Computed values

With PBEsol+D3(BJ), we obtain for a neutral P vacancy (site 3 of 3) in In5P3Sb2 (Cm) (30-atom cell, from the pure elements) (remark: doubtful: it includes the strain energy of another functional's geometry) a defect formation energy of 2.55 eV. Calculations on PdPtGeSi (Pmn2_1) with PET-MAD-S 1.6 (machine-learned potential) yield a G_H of 58.41 GPa and a VRH Young's modulus of 154.6 GPa. With rev-vdW-DF2, we obtain for ZrHfSe2Te2 (P2/m) a mean interlayer d-spacing of 6.534 angstrom. With LDA, we obtain for neutral Se_S (site 3 of 3) in Zr2S3Se (P3m1) (54-atom cell, from the pure elements) (remark: doubtful: it includes the strain energy of another functional's geometry) a defect formation energy of 0.61 eV. Calculations on In2AlScO6 (R3) with PBEsol yield a calculated VBM–CBM gap of 2.55 eV. With LDA, we obtain for HgCd2S3 (Imm2) (under -0.75% of biaxial strain in the (001) plane) a calculated largest energy gap near the Fermi level of 0.335 eV and a calculated energy gap between occupied and unoccupied states of 0.335 eV. Calculations on O substituting for N in NbW2C2N (P3m1) (1 in 4) with LDA yield a substitution energy of -1.00 eV. Calculations on P_Te (next to 1 Nb and 2 W) in a sheet of WNbTe4 (under +3% of biaxial strain in its plane, 1 in 24) with PBEsol (remark: doubtful) yield a workfunction of 4.91 eV.